{"formula": "gas-phase dissociative electron attachment e⁻ + W(CO)4(NCMe) → W(CO)4⁻ + MeCN", "case": "NCMe: acetonitrile", "xc": "r2SCAN-D4//ωB97X-D3(BJ)", "remark": "not checked against measurements", "thermochemical threshold E_th(0 K) [eV]": -0.45}
{"formula": "gas-phase DI process e⁻ + B(SH)₂ → 2e⁻ + B(SH)⁺ + SH", "xc": "PBE0-D3(BJ)//ωB97X-D3(BJ)", "remark": "not checked against measurements", "thermochemical threshold E_th(0 K) [eV]": 12.68}
{"formula": "gas-phase dissociative ionization e⁻ + BH(NEt2) → B(NEt2)⁺ + H + 2 e⁻", "xc": "B2GP-PLYP-D3(BJ)//ωB97X-D3(BJ)", "remark": "not checked against measurements", "thermochemical threshold E_th(0 K) [eV]": 10.87}
{"formula": "gas-phase DEA reaction TiF₂Cl + e⁻ → TiF₂⁻ + Cl", "xc": "ωB97M-V//ωB97X-D3(BJ)", "remark": "not checked against measurements", "thermochemical threshold E_th(0 K) [eV]": 3.68}